DFT results

Calculations on the reaction O-H* + HfCl4 → O-HfCl3* + HCl at a full inhibitor layer of dichlorodimethylsilane (bound by SiMe2Cl2 + H* → SiC2H6Cl* + HCl; 2.8 per nm²) on amorphous SiO2 surface with an OH density of 4.1 nm⁻² (1.45 nm² cell, gas at 10 Pa) with transition-state theory on r2SCAN+rVV10 (remark: not checked against measurements; one patch of a glass that a learned potential made; the slab has a lower form; with estimated vibrations) yield a lg(r_net / s⁻¹) per site, competing pathways excluded, T = 150 °C of -2.8, a lg(r_net / s⁻¹) per site, competing pathways excluded, T = 250 °C of -2.4 and a lg(r_net / s⁻¹) per site, competing pathways excluded, T = 350 °C of -2.1.